{"compound": "wurtzite GaN", "space_group": "P63mc", "system": "Sc on Ga's site next to a vacancy of Ga, charge 0, spin 3/2, about Cs symmetry, nucleus: Ga with 4 N at 1.92 to 1.94 Å, 3.9 Å from the atom with the most spin, mean of 2 alike", "method": "r²SCAN on HSE06 geometries", "⁶⁹Ga quadrupolar coupling constant C_Q [MHz]": 11.2, "Voronoi spin population of the atom [electrons]": -0.006}
{"compound": "β-Ga2O3", "space_group": "C2/m", "system": "S on O's site next to interstitial H, on the O site with 3 Ga neighbours at a mean 1.91 Å, net spin 1 μB at charge +2 and 0 μB at charge +1", "method": "HISS", "remark": "one charge is never the lowest (negative U); the pair isn't bound at some charges; such values missed their lab check", "vertical photoluminescence energy for electron capture at charge +2 [eV]": 2.91, "vertical photoionization energy for electron emission from charge state +1 [eV]": 5.16}
{"compound": "[Hg(H2O)6]²⁺(aq) + C10H12N2O8⁴⁻(aq) ⇌ [Hg(C10H12N2O8)(H2O)]²⁻(aq) + 5 H2O", "system": "ligand, in any protonation state: ethylenediaminetetraacetate", "method": "ωB97M-V/SMD//B3LYP-D4 with 12 explicit outer waters", "remark": "this method missed its lab check; the method's mean absolute error on like measurements is 2.5 log units", "log stability constant (log₁₀ K) at 25 °C": 34.2, "Δ_rG⦵(25 °C) [kJ/mol]": -195.1}
{"compound": "fluorinated alpha-Al2O3(0001), 10.2 F/nm²", "system": "reaction Al* + F* + HI(g) → AlI* + HF(g) at a top Al atom (originally bonded to 3 F and 3 O), in a rebuilt form of the surface, 1.37 nm² cell", "method": "r²SCAN+rVV10", "remark": "not checked against measurements; the surface has many rebuilt forms, and lower ones may exist", "ΔE_rxn for the ligand-uptake step [eV]": 0.01}
{"compound": "m-ZrO2(-111) fluorinated to 18.0 F per nm²", "system": "ligand transfer F* + SiCl4 → Cl* + SiFCl3, which hands Cl to a top Zr atom (originally bonded to 5 F and 3 O; already with 1 Cl in place of as many F), 1.33 nm² cell", "method": "r²SCAN+rVV10", "remark": "the starting surface has a lower form; the surface is metastable, as it has a lower form", "zero-point vibrational energy correction to the barrier from the adsorbed state [eV]": 0.00, "ΔZPE‡ (separated reactants → TS) [eV]": 0.02, "zero-point correction to the adsorption energy before reaction [eV]": 0.01}
{"compound": "(101) surface of α-cristobalite SiO2 with 4.9 Q³ silanols/nm²", "system": "band of the Hf-O stretch of OH bonded to Hf (the 3rd highest in wavenumber of 3 such; 2 modes per cell) at the reacting site after the step O-HfCl(OH)2* + H2O → O-Hf(OH)3* + HCl (earlier: HfCl4 binds at O-H and loses Cl as HCl, then H2O replaces the grafted group's Cl with OH, releasing HCl (twice)), 1.6 nm² cell", "method": "DFT-PBEsol", "remark": "such values missed their lab check in r2SCAN+rVV10; the product may have lower forms; less sure, as it couples to atoms that were held", "intensity-weighted centroid of the harmonic frequencies [1/cm]": 539}
{"compound": "the reaction Si3H8* → SiH3SiH2* + SiH3* on Si-terminated IrSi(011) (axes b < a < c) precovered with 8.9 Cl per nm²", "system": "1.57 nm² cell", "method": "r²SCAN+rVV10//rev-vdW-DF2", "remark": "the same calculation in rev-vdW-DF2 missed its lab check on clean surfaces' barriers; only an estimate, as no saddle converged; it binds differently on the clean surface; the clean surface's value is doubtful", "coverage-induced shift of the transition-state energy from its clean-surface value, both relative to the gas phase [eV]": 3.30}
{"compound": "(0001) surface of β-Si3N4 covered with NH2 (6.0 nm⁻²) and NH (6.0 nm⁻²)", "system": "reaction N-H* + N-Zr(NMe2)3* → (N)2Zr(NMe2)2* + HNMe2 (later ligand exchange; following N-H* + Zr(NMe2)4 → N-Zr(NMe2)3* + HNMe2; the grafted Zr is bonded to one NH and one NH2 of the surface), 1.50 nm² cell", "method": "transition-state theory on HSE06-D3(BJ)//r²SCAN+rVV10", "remark": "r2SCAN+rVV10 missed its lab check on barriers; may be largely strain", "decadic logarithm of the unimolecular rate constant in s⁻¹ for barrier crossing at 100 °C": 5.0, "decadic logarithm of the unimolecular rate constant in s⁻¹ for barrier crossing at 200 °C": 6.7, "decadic logarithm of the unimolecular rate constant in s⁻¹ for barrier crossing at 300 °C": 7.8, "decadic logarithm of the unimolecular rate constant in s⁻¹ for barrier crossing at 400 °C": 8.6}
{"compound": "gaseous HfCp2Cl2", "system": "name: dichlorobis(cyclopentadienyl)hafnium", "method": "binary-encounter-Bethe (BEB) theory on G0W0 levels//ωB97X-D3(BJ)", "remark": "not checked against measurements", "peak total electron-impact ionisation cross-section [Å²]": 35.3, "energy of the electron-impact ionisation cross-section maximum [eV]": 70}
{"compound": "an extra Mg atom in amorphous Ta4N5", "system": "relaxed from the largest voids, mean over sites", "method": "PBEsol on r²SCAN geometries", "remark": "the same calculation in r2SCAN missed its lab check; a learned potential made the glass; the glass settled further at some sites; an estimate, as the glass settled further at some sites; other atoms move most in some hops; single hops understate the barrier to diffusion", "E_sol(TS) of the lowest-barrier hop, ref. bulk Mg [eV]": 0.82}
{"compound": "GaAs(110), with one OH on each top Ga and one H on each top As", "system": "etch step *Ga + *AsH + HCl(g) + H2O(g) → *Ga-Cl + *AsH-H + H2O(g) (HCl splitting its H-Cl bond over Ga and AsH, with H2O as the proton's relay), 1.35 nm² cell", "method": "rev-vdW-DF2//r²SCAN+rVV10", "remark": "not checked against measurements; other bonds change too; the surface is metastable, as it has a lower form", "lowest reaction energy found among the sites, separated reactants to separated products [eV]": -0.10}
{"compound": "polar orthorhombic (Pca21) Hf0.5Zr0.5O2 with Ca on 3.12% of the cation sites and W on 3.12% of the cation sites", "system": "stress-free, one quasi-random Hf15Zr15CaWO64 cell, uniform polarization reversal with oxygen crossing the cation planes, through Pbcm", "method": "DFT-PBEsol", "remark": "the same calculation in r2SCAN+rVV10 missed its lab check; real films switch at far lower fields", "ideal coercive field from the steepest point of the switching energy profile, forward [MV/cm]": 17.2, "backward-switching intrinsic E_c, from the steepest gradient of the energy–polarization path [MV/cm]": 18.0}
{"compound": "amorphous mixed oxide of indium, gallium and zinc in the atomic proportions 4:2:3", "system": "In atom (bonded to 5 O and 1 H; to 5 O without the defect; 2.05 Å from the defect) at an O vacancy with one H 3.5 Å away (charge -1; as H on metal; the missing O was bonded to 3 In and 1 Zn; the metals nearest to the vacant site are In at 1.9 Å, In at 2.2 Å, In at 2.2 Å, In at 2.4 Å and Zn at 2.9 Å)", "method": "LAK on r²SCAN geometries", "remark": "such values missed their lab check, which had only other elements; a learned potential made the glass; it may ionize in a larger cell; metals trap two of the electrons, and in HSE06 such forms are almost never as stable as charge +1", "¹¹⁵In C_Q [MHz]": 265}
{"compound": "an O vacancy near the interface of ZrO2/SiO2 on Si(001)", "system": "0.8 Å into the amorphous SiO2 from interface 3, the second interface of SiO2 with ZrO2, at a site bonded to 1 Si + 2 Zr", "method": "hybrid DFT (HSE06)", "remark": "one site in one model; this method missed its lab check", "Fermi-contact term A_iso for Zr-91, atom of highest spin density, q = +1 [MHz]": -176.4}
{"compound": "dissociation of Si3H8* into SiH3SiHSiH3* and H* on the Si-terminated C54 TiSi2(111) surface precovered with 5.9 I atoms/nm²", "system": "1.36 nm² cell", "method": "optB88-vdW//rev-vdW-DF2", "remark": "not checked against measurements; it may split as it lands; the surface itself rearranges; the layer rearranges into a higher form than its reference, and a lower one may exist; the layer has a lower arrangement that the search missed", "surface reaction energy ΔE, each adsorbate in its own cell [eV]": 0.28}
{"compound": "HfO2", "space_group": "Pca2_1, orthorhombic", "system": "Y–H complex (Y_{Hf}–H_{i}), charge +1, C1 symmetry, local vibrational mode: the 2nd highest of 2, a bend or wag of H across its bond to O", "method": "DFT (r2SCAN)", "harmonic frequency ω [1/cm]": 965, "harmonic vibrational frequency with ¹⁸O substituted for ¹⁶O at an O site 0.97 Å from the defect H atom [1/cm]": 963}